formula & space group & case & theory & remark & result \\
\hline
Ba$_5$Hf$_4$S$_{13}$ & I4/mmm & p-type carriers & HSE06 with spin–orbit coupling & - & Seebeck coefficient at 600 K and a carrier concentration of 1e+18 cm⁻³ 719 μV K⁻¹; Seebeck coefficient at 600 K and a carrier concentration of 1e+19 cm⁻³ 521 μV K⁻¹; Seebeck coefficient at 600 K and a carrier concentration of 1e+20 cm⁻³ 323 μV K⁻¹; Seebeck coefficient at 600 K and a carrier concentration of 1e+21 cm⁻³ 123 μV K⁻¹ \\
uranyl selenite & P2$_1$/m & p-type carriers & HSE06 with spin–orbit coupling & - & Seebeck coefficient at 600 K and a carrier concentration of 1e+18 cm⁻³ 732 μV K⁻¹; Seebeck coefficient at 600 K and a carrier concentration of 1e+19 cm⁻³ 534 μV K⁻¹; Seebeck coefficient at 600 K and a carrier concentration of 1e+20 cm⁻³ 337 μV K⁻¹; Seebeck coefficient at 600 K and a carrier concentration of 1e+21 cm⁻³ 151 μV K⁻¹ \\
F$_5$K$_2$PdRb & P4/mbm & p-type transport & HSE06 with spin–orbit coupling & The holes are so heavy that they may hop rather than move in bands, which the calculation assumes & Seebeck coefficient at 600 K and a carrier concentration of 1e+18 cm⁻³ 847 μV K⁻¹; Seebeck coefficient at 600 K and a carrier concentration of 1e+19 cm⁻³ 648 μV K⁻¹; Seebeck coefficient at 600 K and a carrier concentration of 1e+20 cm⁻³ 450 μV K⁻¹; Seebeck coefficient at 600 K and a carrier concentration of 1e+21 cm⁻³ 249 μV K⁻¹ \\
Ba4BiAsO & I4mm & holes & HSE06 with spin–orbit coupling & - & Seebeck coefficient at 600 K and a carrier concentration of 1e+18 cm⁻³ 459 μV K⁻¹; Seebeck coefficient at 600 K and a carrier concentration of 1e+19 cm⁻³ 267 μV K⁻¹; Seebeck coefficient at 600 K and a carrier concentration of 1e+20 cm⁻³ 107 μV K⁻¹; Seebeck coefficient at 600 K and a carrier concentration of 1e+21 cm⁻³ 38 μV K⁻¹ \\
MgC2S2O6F6 & R-3 & electrons & r2SCAN with spin–orbit coupling & - & Seebeck coefficient at 600 K and a carrier concentration of 1e+18 cm⁻³ -598 μV K⁻¹; Seebeck coefficient at 600 K and a carrier concentration of 1e+19 cm⁻³ -400 μV K⁻¹; Seebeck coefficient at 600 K and a carrier concentration of 1e+20 cm⁻³ -205 μV K⁻¹; Seebeck coefficient at 600 K and a carrier concentration of 1e+21 cm⁻³ -55 μV K⁻¹ \\
Pb2VO2F5 & P-1 & electrons & r2SCAN with spin–orbit coupling & The electrons are so heavy that they may hop rather than move in bands, which the calculation assumes & Seebeck coefficient at 600 K and a carrier concentration of 1e+18 cm⁻³ -758 μV K⁻¹; Seebeck coefficient at 600 K and a carrier concentration of 1e+19 cm⁻³ -560 μV K⁻¹; Seebeck coefficient at 600 K and a carrier concentration of 1e+20 cm⁻³ -361 μV K⁻¹; Seebeck coefficient at 600 K and a carrier concentration of 1e+21 cm⁻³ -161 μV K⁻¹ \\
InGaF6 & R-3 & electrons & HSE06 with spin–orbit coupling & - & Seebeck coefficient at 600 K and a carrier concentration of 1e+18 cm⁻³ -496 μV K⁻¹; Seebeck coefficient at 600 K and a carrier concentration of 1e+19 cm⁻³ -300 μV K⁻¹; Seebeck coefficient at 600 K and a carrier concentration of 1e+20 cm⁻³ -126 μV K⁻¹ \\
Ca4PtO6 & R-3c & electrons & HSE06 with spin–orbit coupling & - & Seebeck coefficient at 600 K and a carrier concentration of 1e+18 cm⁻³ -800 μV K⁻¹; Seebeck coefficient at 600 K and a carrier concentration of 1e+19 cm⁻³ -602 μV K⁻¹; Seebeck coefficient at 600 K and a carrier concentration of 1e+20 cm⁻³ -404 μV K⁻¹; Seebeck coefficient at 600 K and a carrier concentration of 1e+21 cm⁻³ -211 μV K⁻¹ \\